| formula | system | functional | remark | piezoelectric charge constant d33 [pm/V] | piezoelectric charge constant d31 [pm/V] | piezoelectric charge constant d32 [pm/V] | piezoelectric charge constant d15 [pm/V] | piezoelectric charge constant d24 [pm/V] | effective piezoelectric coefficient d33,f of a clamped film along c [pm/V] |
|---|---|---|---|---|---|---|---|---|---|
| polar Pca2₁ ZrO2 with cation-site fractions of 3.12% Ca and 3.12% Mo | stress-free, one quasi-random Zr30CaMoO64 cell, single domain, axis 1 the long one and 3 along the polarization as counted from fluorite | r2SCAN+rVV10 | not checked against measurements | -2.8 | -5.1 | -3.2 | -3.8 | 9.3 | -5.24 |